r2SCAN predicts that Ta2MoAu [P4/mmm] has a CIELAB lightness L* of 78, a redness (a*) of -3, a b* of 1 and a CIELAB chroma of 3.
HSE06 gives LiRhS2 [P-3m1] a calculated bandgap energy of 1.9 eV.
r2SCAN+rVV10 predicts that C20H14F4I2N2O4 [P-1] has a bulk modulus B_0 of 12 GPa.
r2SCAN gives LaTi2Al20 [Fd-3m] a per-atom electron population of the occupied Al(3p) states of 2.1 and a centre of gravity of the occupied Al 3p states with respect to the Fermi energy of -4.04 eV.
r2SCAN+rVV10 predicts that SrAuSbSe3 [P21/m] has a shortest Au–Se bond length of 2.58 Å, a shortest Sb–Se bond length of 2.63 Å and a shortest Sr–Se bond length of 3.15 Å.
r2SCAN predicts that O3-NaTiS2 has a mean Bader effective charge Q_B of Na of 0.86 e, a mean Bader effective charge Q_B of Ti of 1.74 e and a mean Bader effective charge Q_B of S of -1.30 e.
r2SCAN gives MnPd9Bi2 [P4/mmm] a G-modulus of 50.4 GPa, a Young's modulus E of 136 GPa, a Poisson's ratio ν of 0.35, a crystallographic density D_x of 12 g/cm3, a bulk modulus −V(∂P/∂V) of 148 GPa and an A^U of 0.26.
r2SCAN+rVV10 gives AgRhCl4 [C2/m] a shortest Rh–Cl bond length of 2.35 Å and a shortest Ag–Cl bond length of 2.70 Å.